DFT results

Crystal, Space group, System, Functional, Room-temperature width of the emission band [eV], Defect's Huang-Rhys factor
BaThS3, No. 62, phosphorus incorporated on the sulfur sublattice (P_S), r2SCAN+rVV10, 0.40, 21.2
LaScS3, No. 62, phosphorus incorporated on the sulfur sublattice (P_S), r2SCAN+rVV10, 0.57, 59.1